Simulation summary

1. Ti$_{3}$NbGe$_{8}$ [No. 21], neutral titanium vacancy defect (site 2 of 2), 24-atom cell: r2SCAN+SOC density of states N(E) averaged over approximately E$_{F}$ ± 0.4 eV 0.394 states/eV per atom
2. Zr$_{2}$TiNbN$_{4}$ [No. 99], neutral nitrogen vacancy defect (next to 1 Ti and 5 Zr), 32-atom cell, from the pure elements: HSE06 hybrid DFT (remark: doubtful: it includes the strain energy of another functional's geometry) energy of formation 3.32 eV
3. TiW [No. 146], neutral hydrogen interstitial defect, 32-atom cell, W-rich: GGA-PBEsol energy of formation -0.78 eV
4. Zr$_{5}$P$_{2}$S$_{4}$ [No. 166], selenium incorporated on the phosphorus sublattice, 1 in 6: PET-OMat-S (machine-learned potential) (remark: doubtful: it includes the strain energy of another functional's geometry) substitution energy 0.51 eV
5. TaS2 [R-3m], O substituting for S, 5.56% O: rVV10 (remark: doubtful: a reported test of magnetic order or of stability may not show what is said of it) density of states N(E) averaged over approximately E$_{F}$ ± 0.4 eV 0.394 states/eV per atom
6. CaCoSi [No. 129], rhodium incorporated on the cobalt sublattice, 1 in 8: GGA-PBEsol substitution energy -0.74 eV
7. Ag$_{2}$In$_{3}$ [No. 12], (100) surface plane, 4.5 Å film: HSE06 hybrid DFT (remark: doubtful) density of states N(E) averaged over approximately E$_{F}$ ± 0.2 eV 0.353 states/eV per atom
8. CoFCl [No. 11], two-dimensional crystal, 2 layers: r2SCAN+rVV10 total magnetic moment per atom 1.00 μB per atom
9. Fe$_{3}$B$_{4}$ [No. 71], (010) surface plane, 7.4 Å film: GAM calculated bandgap 0.00 eV
10. Ti$_{5}$Sb [No. 65], (010) surface plane, 6.5 Å film: r2SCAN meta-GGA density of states N(E) averaged over approximately E$_{F}$ ± 0.2 eV 2.145 states/eV per atom
11. MgIn$_{2}$Se$_{4}$ [No. 121]: HSE06 hybrid DFT calculated smallest direct gap 1.993 eV
12. Ti$_{2}$AlC MAX phase, antimony incorporated on the aluminum sublattice, 1 in 8: PET-MAD-S 1.6 (machine-learned potential) substitution energy -0.49 eV
13. ZnWSe$_{4}$ [No. 30]: GGA-PBEsol reflectance R at λ = 589 nm 51.76 %, n at 589 nm 2.481, extinction coefficient κ (λ = 589 nm) 2.908, n at 193 nm 1.926, extinction coefficient κ (λ = 193 nm) 1.851
14. FeAuSb$_{4}$ [No. 14], (010) surface plane, 12.8 Å film: HSE06 hybrid DFT density of states N(E) averaged over approximately E$_{F}$ ± 0.2 eV 0.316 states/eV per atom, electron spin polarization in an energy window around E$_{F}$ 11.70 %, largest atomic spin magnetic moment 2.558 μB
15. Fr$_{2}$RbNbTe$_{4}$ [No. 121], neutral rubidium-on-francium antisite, 32-atom cell: HSE06 hybrid DFT mean outward NN displacement Δr around the defect -0.140 Å, maximum atomic displacement in the host lattice 0.171 Å
16. HfIr$_{2}$Zn [No. 225]: optB86b-vdW (remark: doubtful: it includes the strain energy of another functional's geometry) heat of formation -0.74 eV/atom